Computed values

Calculations on cleavage fracture on a (111) plane decorated with Te_Si substitutional defects in cubic Si (Fd-3m) (1.95 Te atoms/nm² (1 per 4 primitive surface cells), charge-neutral supercell, cleaved between atomic layers 2.36 Å apart) with r²SCAN+rVV10 on r²SCAN geometries (remark: not checked against measurements) yield a rigid ΔW_sep per Te atom (doped minus pure crystal) of -2.63 eV, a critical stress σc for rigid cleavage, estimated at the r²SCAN peak-stress opening of 17.5 GPa and a relative shift of the maximum traction from the pure-crystal value, estimated at the opening of maximum traction in r2SCAN of -23.0 %.